First-principles data

formula, functional, result
Pbca ZnAs(100) grown on I4_1/a SrZnF4(112), r2SCAN+rVV10, work of separation 0.703 J/m²; shortest distance across 2.07 Å; interface dipole 0.778 eV
Fm-3m Ca(111) on Cmcm CaAg(010), r2SCAN+rVV10, work of separation 0.915 J/m²; shortest distance across 3.30 Å; contact potential 0.259 eV